{"compound": "SiO2/4H-SiC structure (polar faces) after nitridation", "system": "C atom (bonded to 4 Si at 1.94 to 1.96 Å; 1.2 Å from the defect's centre; 0.6 Å into the 4H-SiC from the interface at the C face (000-1) of 4H-SiC) at an O vacancy (charge 0; 0.6 Å into the amorphous SiO2 from the interface at the C face (000-1) of 4H-SiC) in a stack", "method": "DFT-HSE06", "remark": "one small model of the interface; a lower structure may be missing", "ground-state IAO charge of C [e]": -1.06}